{"compound": "tetragonal Al3 Ti1", "space_group": "I4/mmm", "system": "interstitial C diffusion, near-isotropic diffusion, value for the slowest direction", "method": "PBEsol + harmonic transition-state theory on rescaled r2SCAN geometries and vibrations", "remark": "not checked against measurements", "log10 of the diffusivity in m²/s (100 °C)": -34.8, "log10 of the diffusivity in m²/s (400 °C)": -21.5, "log10 of the diffusivity in m²/s (800 °C)": -15.5, "activation energy of diffusion (Arrhenius slope at 400 °C) [eV]": 2.20, "log10 of the diffusion prefactor D0 in m²/s (400 °C)": -5.0}
{"compound": "MgZn7Se8", "space_group": "F-43m", "system": "Ti on Mg's site, an ordered alloy", "method": "r2SCAN with HSE06 band edges", "remark": "less sure for a partly filled d or f shell; the host's gap may be too narrow; this method missed its lab check", "transition level above valence band (+2/+1) [eV]": 0.79, "transition level below conduction band (+2/+1) [eV]": 1.70, "transition level above valence band (+1/0) [eV]": 1.64, "transition level below conduction band (+1/0) [eV]": 0.86}
{"compound": "surface decomposition of CHCHCHC* to CCHCHC* + H* on the Al termination of θ-CuAl2(001)", "method": "harmonic transition-state theory on optB88-vdW//rev-vdW-DF2", "remark": "the same calculation in rev-vdW-DF2 missed its lab check on barriers", "log10 of the forward rate constant in s⁻¹ (200 °C)": 1.1, "log10 of the forward rate constant in s⁻¹ (300 °C)": 3.2, "log10 of the forward rate constant in s⁻¹ (400 °C)": 4.8, "log10 of the backward rate constant in s⁻¹ (300 °C, per site at unit coverages)": 5.6}
{"compound": "amorphous WO3 with 4.1 × 10¹⁴ OH/cm² (model of W native oxide)", "system": "reaction O-H* + Hf(OiPr)4 → O-Hf(OiPr)3* + iPrOH (Hf(OiPr)4 = tetraisopropoxohafnium), surface cell area 1.46 nm², p = 10 Pa", "method": "transition-state theory on r2SCAN+rVV10", "remark": "this method missed its lab check on sticking probabilities; an upper limit; no saddle was found; one patch of a glass that a learned potential made; other bonds change too", "log10 of the net rate per site in s⁻¹, ignoring competing reactions (150 °C)": 4.1, "log10 of the net rate per site in s⁻¹, ignoring competing reactions (250 °C)": 4.1, "log10 of the net rate per site in s⁻¹, ignoring competing reactions (350 °C)": 4.0, "log10 of the net rate per site in s⁻¹, ignoring competing reactions (450 °C)": 4.0}
{"compound": "polar Pca2₁ Hf0.5Zr0.5O2 with cation-site fractions of 12.5% Ga and 12.5% Nb", "system": "stress-free, one Hf12Zr12Ga4Nb4O64 SQS, monodomain, 1 = long axis, 3 = polarization direction with fluorite as the nonpolar reference", "method": "DFT (PBEsol)", "remark": "not checked against measurements; uncertain, as one strain is very soft; functionals disagree widely", "piezoelectric constant d33 [pm/V]": -2.1}
{"compound": "HfO2 on (001) silicon", "system": "O atom (bonded to 2 Si at 1.62 to 1.70 Å with an angle of 165°; 1.7 Å from the defect's centre; 0.1 Å into the Si from the interface) at a Si dangling bond (backed by two Si and one O) (charge -1; 0.3 Å into the Si from the interface) in a stack", "method": "HSE06 ΔSCF", "remark": "atoms' shifts narrowly missed their lab check; one small model of the interface; includes this model's interface dipole", "core-level O 1s binding-energy shift (relative to the mean line inside the amorphous HfO2 without the defect) [eV]": -0.26}
{"compound": "MoS2–WS2 bilayer stacked AbA–CbC with the upper WS2 layer rotated in plane by 180°", "system": "site order bottom to top, uppercase = anion, coherently strained layers", "method": "RPA@PBEsol on r2SCAN+rVV10 geometries", "remark": "not checked against measurements; sensitive to the layer spacing, which this method didn't relax", "energy relative to AbA BaB stacking [meV per unit cell]": 15.05}
{"compound": "elementary step MoO2(NH)Br2* → MoO2Br2* + NH* on the Mo/N termination of β-Mo2N(001)", "method": "harmonic transition-state theory on rev-vdW-DF2", "remark": "this method missed its lab check on barriers", "log10 of the forward rate constant in s⁻¹ (200 °C)": -0.3, "log10 of the forward rate constant in s⁻¹ (300 °C)": 2.1, "log10 of the forward rate constant in s⁻¹ (400 °C)": 3.8, "log10 of the backward rate constant in s⁻¹ (300 °C, per site at unit coverages)": -9.7}
{"compound": "Si3Ge (space group P-4m2) with substitutional P occupying 2.08% of the Ge sublattice (2.5×10²⁰ atoms/cm³)", "system": "ordered alloy supercell, periodic charge-neutral doping, pristine r2SCAN lattice constants, SOC not included", "method": "LAK on r2SCAN geometries", "remark": "not checked against measurements; the sampled k-points may miss some valleys", "Fermi level above the conduction band edge [eV]": 0.221}
{"compound": "gas-phase ion-pair formation e⁻ + OEt → C2H5⁺ + O⁻ + e⁻", "system": "parent molecule: ethoxyl radical", "method": "ωB97M-V//ωB97X-D3(BJ)", "remark": "not checked against measurements; a structure keeps a stray imaginary mode", "thermochemical threshold energy at 0 K [eV]": 10.55}
{"compound": "O vacancy in amorphous In–Ga–Zn–O with a cation ratio In:Ga:Zn of 4:2:3", "system": "site-averaged", "method": "DD-PBE0 + transition-state theory with r2SCAN prefactors", "remark": "a learned potential made the glass; not checked against measurements", "log10 of the lowest-barrier hop's rate per second (charge +2, the vacancy moves, at 100 °C)": 5.0, "log10 of the lowest-barrier hop's rate per second (charge +2, the vacancy moves, at 250 °C)": 7.3, "log10 of the lowest-barrier hop's rate per second (charge +2, the vacancy moves, at 400 °C)": 8.6}
{"compound": "Si(100)-(2×1), with one H on each dimer atom", "system": "reaction Si-H* + Si3H8 → Si-SiH2(SiH3)* + SiH4, 1.18 nm² cell, gas at 10 Pa", "method": "transition-state theory on r2SCAN+rVV10", "remark": "this method missed its lab check on sticking probabilities; with estimated vibrations", "log10 of the prefactor of the reaction from the adsorbed state in s⁻¹ (250 °C)": 11.9, "log10 of the rate constant of the reaction from the adsorbed state in s⁻¹ (250 °C)": -9.0}
{"compound": "intralayer interstitial S in free-standing monolayer PtS2 (1T phase)", "method": "r2SCAN+rVV10", "remark": "depends on the cell's size; the same atoms are lower as another defect; not checked against measurements", "binding energy of the free neutral atom to the sheet (positive if bound) [eV]": -0.58}
{"compound": "ZrO2, tetragonal, S.G. P42/nmc, 12.5% of cation sites occupied by Ti", "system": "zero pressure, one Zr28Ti4O64 SQS", "method": "HSE06 on r2SCAN+rVV10 geometries", "remark": "the same calculation in r2SCAN+rVV10 missed its lab check", "energy relative to the polar Pca21 phase [meV per formula unit]": 3.4}
{"compound": "a-HfO2 (6.7 OH/nm²)", "system": "reaction O-H* + MoCl5 → O-MoCl4* + HCl at a full inhibitor layer of (dimethylamino)trimethylsilane (bound by SiMe3(NMe2) + H* → SiC3H9* + C2H7N; 2.5 per nm²), lateral cell area: 1.19 nm²", "method": "r2SCAN+rVV10", "remark": "not checked against measurements; from a constrained structure, not a true saddle; one patch of a glass that a learned potential made", "transition-state energy (relative to the separated reactants) [eV]": -0.10, "activation barrier (from the adsorbed state) [eV]": 0.63, "shift of the transition-state energy by the inhibitor (inhibited less uninhibited surface, each at its best site) [eV]": 1.84}
{"compound": "N(CH3)2* on Si-terminated tetragonal MoSi2(112) precovered with 14.5 Si*/nm²", "system": "simulation cell of 1.65 nm² in the surface plane", "method": "rev-vdW-DF2", "remark": "the surface itself rearranges; the search may have missed a lower arrangement of the layer", "shortest bond from adsorbate N to surface Si [Å]": 1.73, "longest C-H bond length within the adsorbate [Å]": 1.11, "C-N bond length within the adsorbate [Å]": 1.46}